DFT results

| Compound | Space group | Case | Method | Remark | Result |
|---|---|---|---|---|---|
| rhombohedral ordered Ge0.125Si0.875 | R-3m, No. 166 | Si-site B (next to 6 Si), site fraction 1/28 | MS0 | - | mean density of states in a window of roughly ±0.4 eV centred on E_F 0.454 states/eV per atom |
| trigonal Cl6GeRbSc | P312, No. 149 | neutral vacancy on the Cl sublattice, simulation box of 27 atoms | DFT-r2SCAN | - | mean outward relaxation of the nearest neighbours around the defect -0.210 Å; maximum atomic displacement in the host lattice 0.974 Å |
| tetragonal Fe2MnNi12Pt | I4/mmm, No. 139 | neutral interstitial N, simulation box of 32 atoms | DFT-PBEsol | - | mean density of states in a window of roughly ±0.4 eV centred on E_F 1.046 states/eV per atom; near-E_F spin polarization -35.74 %; net spin magnetic moment per cell 30.15 μ_B; maximum local spin moment 3.312 μ_B |
| orthorhombic AlCTaZr | Imm2, No. 44 | - | DFT-r2SCAN | - | mean density of states in a window of roughly ±0.4 eV centred on E_F 0.316 states/eV per atom; enthalpy of mixing ΔH_mix from the P63/mmc end members Ta2AlC and Zr2AlC -7.112 meV per atom |
| monoclinic As2BaMnO8 | C2/m, No. 12 | neutral vacancy on the As sublattice, simulation box of 36 atoms | DFT-HSE06 | not the ground state; doubtful | calculated largest E_g near the Fermi energy 1.295 eV; calculated highest occupied to lowest unoccupied eigenvalue gap 1.295 eV; net spin magnetic moment per cell 8 μ_B; maximum local spin moment 3.050 μ_B |
| Y4BiTe3 | I4/mmm | - | DFT-PBEsol | - | frequency of the lowest Γ-point optical mode (negative values denote imaginary frequencies) 26.18 cm⁻¹ |
| hexagonal Al5W | P6322, No. 182 | W-site Mg, site fraction 1/8 | DFT-HSE06 | - | substitution energy E_sub 2.42 eV |
| tetragonal Bi2Ca2SSr2 | I4/mmm, No. 139 | (1 0 0) slab, t_film = 12.9 Å | DFT-HSE06 | - | IP 3.25 eV |
| IrBiS | Pca21 | Sn substituting for Bi, 1 in 8 | DFT-HSE06 | doubtful: it includes the strain energy of another functional's geometry | substitution energy E_sub 0.24 eV |
| triclinic HgTe7Zn6 | P1, No. 1 | Te-site As (site 1 of 7), site fraction 1/14 | PET-MAD-S 1.6 (machine-learned potential) | - | substitution energy E_sub 0.86 eV |
| PdNiCu2 | R-3m | (11-20) surface, 3.9 Å film | DFT-PBEsol | - | magnetic moment per atom 0.14 μB/atom |
| tetragonal CuLaY2 | P4/mmm, No. 123 | (1 1 0) slab, t_film = 7.4 Å | DFT-PBEsol | - | surface energy γ 1.01 J/m² |
| LuH2Br | - | sheet | DFT-r2SCAN | - | calculated largest E_g near the Fermi energy 1.948 eV; calculated highest occupied to lowest unoccupied eigenvalue gap 1.948 eV |
| Cs2ZnSi | Cmcm | - | vdW-DF3-opt1 | - | electron effective mass 0.46 mₑ |
| TaCo5 | Cmmm | Zr substituting for Ta, 1 in 6 | DFT-r2SCAN | - | cell parameter a 3.571 Å; cell parameter along the b axis 11.02 Å; c lattice constant 3.587 Å; mean dopant–neighbour distance over the 12 closest atoms 2.636 Å; atomic volume change ΔΩ/Ω_0 0.979 % |
| tetragonal GaGe2MgSr | I-4m2, No. 119 | (1 0 0) slab, t_film = 4.3 Å | DFT-HSE06 | doubtful: it includes the strain energy of another functional's geometry | surface energy γ 0.78 J/m² |
| hexagonal Al5Ba3SnSr2 | P-6m2, No. 187 | - | r2SCAN+SOC | doubtful | mean density of states in a window of roughly ±0.4 eV centred on E_F 0.382 states/eV per atom |
| tetragonal ordered Hf2In0.5Ga0.5 | P4/mcc, No. 124 | neutral vacancy on the Hf sublattice, relative to the pure elements, supercell of 24 atoms | DFT-r2SCAN | - | energy of formation 2.96 eV |
| tetragonal PtZn3 | I4/mmm, No. 139 | (1 0 0) slab, t_film = 3.7 Å | DFT-r2SCAN | - | mean nearest-neighbour (NN) spacing 2.503 Å; distance between the top and bottom atomic planes of the slab 3.995 Å; minimum interatomic distance 2.455 Å |
| HfZrNb2N4 | C2/m | F substituting for N (next to 2 Hf, 3 Nb and 1 Zr), 4.17% F | DFT-HSE06 | - | mean density of states in a window of roughly ±0.4 eV centred on E_F 0.205 states/eV per atom |
| tetragonal PPd4 | I41/a, No. 88 | - | DFT-r2SCAN | - | mean density of states in a window of roughly ±0.2 eV centred on E_F 0.394 states/eV per atom |
| monoclinic RhSnY2 | P21/m, No. 11 | (0 1 0) slab, t_film = 5.8 Å | DFT-r2SCAN | - | surface energy γ 1.24 J/m² |
| tetragonal CaCu6Ge2 | P4/mmm, No. 123 | - | DFT-r2SCAN | - | mean density of states in a window of roughly ±0.4 eV centred on E_F 0.293 states/eV per atom |
| triclinic Ge4Sn3 | P-1, No. 2 | Sn-site Tl (site 3 of 3), site fraction 1/12 | DFT (LDA) | - | mean density of states in a window of roughly ±0.4 eV centred on E_F 0.139 states/eV per atom |
| tetragonal AgCaLaMg | P4mm, No. 99 | Mg-site In, site fraction 1/8 | WC | - | mean density of states in a window of roughly ±0.4 eV centred on E_F 0.867 states/eV per atom |
| SnSb3 | R-3m | (10-11) surface, 12.3 Å film | DFT-PBEsol | doubtful: the cells may differ in a second way, such as a distortion that only some of them made, so their differences needn't come from the stated change | surface energy γ 0.38 J/m² |
| rhombohedral Al2Cu3Pt2 | R3m, No. 160 | neutral vacancy on the Cu sublattice (next to 6 Al and 6 Cu), simulation box of 28 atoms | r2SCAN+D3(BJ)-ATM | - | mean density of states in a window of roughly ±0.4 eV centred on E_F 0.416 states/eV per atom |
| cubic GaN2Ti7 | Fm-3m, No. 225 | N-site O, site fraction 1/8 | DFT-PBEsol | doubtful: the average over energy may be far from the value at the Fermi level itself, and can even change the other way | mean density of states in a window of roughly ±0.4 eV centred on E_F 0.861 states/eV per atom |
| Ti3In | Pm-3m | Au substituting for In, 1 in 8 | TM | - | substitution energy E_sub -0.21 eV |
| rhombohedral As2CaGe2 | R-3m, No. 166 | sheet, layer count 2 | r2SCAN+rVV10 | - | IP 3.99 eV |
| tetragonal CoRhTa4 | P4/mcc, No. 124 | Co-site Al, site fraction 1/4 | r2SCAN+rVV10 | - | substitution energy E_sub 0.61 eV |
| tetragonal lead diselenide | I4/mcm, No. 140 | (1 0 0) slab, t_film = 6.4 Å | DFT-HSE06 | - | calculated bandgap energy 0.38 eV |